DFT results

r²SCAN gives O-site C neighboring Al-site Y (CO–YAl) in α-Al$_{2}$O$_{3}$ in R-3c, #167 (energetically preferred configuration in each charge state) (remark: the supercell may bias an open shell's anisotropy; not checked against measurements) a biaxial strain coefficient of the formation energy ((001) plane, tensile strain positive) in charge state -1, Fermi energy at the valence-band maximum of -678 meV/%, a rate of change of the formation energy with uniaxial-stress tensile strain along [100], q = -1, Fermi energy at the valence band edge, lowest value over orientations of -253 meV/% and a max ∂E$_{form}$/∂ε for [100] uniaxial stress, tension positive, maximum taken over orientations, charge state q = -1, ε$_{F}$ = VBM of -228 meV/%.